* transition state for the gas-phase protolysis reaction W(CH3)6 + HBr → W(CH3)5Br + CH4, singlet reaction channel: ωB97X-D3(BJ) bond-breaking W···C distance 2.29 angstrom, MBO of the breaking W–C bond 0.88, bond-breaking H···Br distance 1.50 angstrom, MBO of the breaking H–Br bond 0.75, distance between the W and Br atoms of the bond being made 3.08 angstrom, Mayer's bond order for the nascent tungsten-bromine bond 0.35
* gas-phase WH(CH3)5 + BH3 ligand-exchange product complex before dissociation into WH2(CH3)4 and BH2CH3, multiplicity: singlet: ωB97X-D3(BJ) d(W–C) for the bond broken by the reaction 3.77 angstrom, Mayer bond order of the W–C bond broken in the reaction 0.00, d(B–H) for the bond broken by the reaction 1.29 angstrom, Mayer bond order of the B–H bond broken in the reaction 0.54, separation of the tungsten and hydrogen atoms between which the reaction forms a bond 1.89 angstrom, Mayer bond order of the new W–H bond made by the reaction 0.40